DFT results

When hexagonal CrN$_2$ in P$\bar{6}$m2, hexagonal is calculated with DFT (r2SCAN) (remark: signs depend on the cell's orientation), the e22 coefficient is -1.31 C/m². When Ca2InVO6 in P21/c is calculated with DFT (r2SCAN), the F$_{vib}$(50 K) is 61 meV per atom, the F$_{vib}$(100 K) is 60 meV per atom, the F$_{vib}$(200 K) is 51 meV per atom, the F$_{vib}$(298 K) is 34 meV per atom, the F$_{vib}$(600 K) is -55 meV per atom and the F$_{vib}$(1000 K) is -229 meV per atom. When the O 1s XPS peak of cubic O$_7$Pt$_2$Sc$_2$ in Fd$\bar{3}$m, cubic (reference: IrO2, in space group 136) is calculated with DFT (r2SCAN), the binding energy below the valence band edge is 528.98 eV, the core-level shift is -1.02 eV, the initial-state term of the binding energy shift ΔE$_B$ is -1.95 eV and the screening contribution to ΔE$_B$ is 0.93 eV. We ran r2SCAN+U on Sr3Ni2O5 in Immm and found that its average Sr vibrational frequency ω$_{av}$ is 156 cm^-1, its average Ni vibrational frequency ω$_{av}$ is 253 cm^-1 and its average O vibrational frequency ω$_{av}$ is 377 cm^-1. We ran DFT (r2SCAN) on monoclinic BiO$_7$Sr$_4$ in P2$_1$, monoclinic (T = 300 K) and found that its median mean free path of heat-carrying phonons is 24 nm, its median group velocity v$_g$ of the heat carriers is 2.6 km s⁻¹ and its thermal-conductivity-weighted median phonon lifetime is 7.5 ps. We ran r2SCAN+rVV10 on tetragonal BaS$_3$ in P$\bar{4}$2$_1$m, tetragonal (T = 300 K) and found that its phononic part of the thermal conductivity for heat flow along the crystallographic a axis is 2.3 W/(m K), its b-axis lattice thermal conductivity is 2.3 W/(m K) and its lattice thermal conductivity along [001] is 2.1 W/(m K). When tetragonal Al$_4$BaO$_{12}$Sb$_2$ in I4/m, tetragonal is calculated with DFT (r2SCAN), the thermal expansion coefficient along the a axis at 300 K is 6.0 ppm/°C, the α$_b$ (300 K) is 6.0 ppm/°C and the α$_c$(300 K) is 5.7 ppm/°C. When trigonal MoSSe$_3$W in P3m1, trigonal (T = 600 K) is calculated with r2SCAN+rVV10, the wavenumber below which modes carry 50% of the heat in a polycrystal with 100 nm grains is 90 cm^-1 and the wavenumber below which modes carry 90% of the heat in a polycrystal with 100 nm grains is 138 cm^-1.